Crystal, Symmetry, System, Theory, Remark, Diffusion activation energy at constant vacancy concentration [eV]
ZrN, Fm-3m, "Sn migration by the vacancy mechanism, on N's site, paired with a vacancy of N", RPBE on r²SCAN geometries, the same calculation in r2SCAN missed its lab check, 2.62
tetragonal TiAl₃, "I4/mmm, tetragonal", "vacancy-mediated migration of Co, substitutional on the Al site, paired with V_Al", DFT (r2SCAN), this method missed its lab check, 1.01
NiAl, Pm-3m, "Co migration by the vacancy mechanism, on Ni's site, paired with a vacancy of Ni", PBEsol on r²SCAN geometries, the same calculation in r2SCAN missed its lab check; an upper bound, 3.08
NbN, P-6m2, "Al migration by the vacancy mechanism, on Nb's site, paired with a vacancy of Nb", RPBE on r²SCAN geometries, the same calculation in r2SCAN missed its lab check, 2.06
cubic ZrC, "Fm-3m, cubic", "vacancy-mediated migration of Cu, substitutional on the C site, paired with V_C", DFT (r2SCAN), this method missed its lab check, 2.92
cubic RuAl, "Pm-3m, cubic", "vacancy-mediated migration of Cu, substitutional on the Ru site, paired with V_Ru", RPBE on r²SCAN geometries, the same calculation in r2SCAN missed its lab check; an upper bound, 2.04
Mo2C, Pbcn, "Cu migration by the vacancy mechanism, on Mo's site, paired with a vacancy of Mo, axes a < c < b", PBEsol on r²SCAN geometries, the same calculation in r2SCAN missed its lab check, 2.60
tetragonal TiAlN₂, "I4₁/amd, tetragonal", "vacancy-mediated migration of Mn, ordered compound, not a random alloy, X_N–V_N pair (X = migrating atom)", optB86b-vdW on r²SCAN geometries, the same calculation in r2SCAN missed its lab check; a lower path may be missing, 2.29
hexagonal TaN, "P-6m2, hexagonal", "vacancy-mediated migration of Ni, substitutional on the Ta site, paired with V_Ta", DFT (r2SCAN), this method missed its lab check; a lower path may be missing, 2.33
NbC, Fm-3m, "Co migration by the vacancy mechanism, on C's site, paired with a vacancy of C", DFT (r2SCAN), this method missed its lab check, 2.34
cubic HfN, "Fm-3m, cubic", "vacancy-mediated migration of Ru, substitutional on the N site, paired with V_N", PBEsol on r²SCAN geometries, the same calculation in r2SCAN missed its lab check, 3.11
trigonal W₂C, "P-31m, trigonal", "vacancy-mediated migration of Cu, substitutional on the W site, paired with V_W", DFT (r2SCAN), this method missed its lab check, 2.69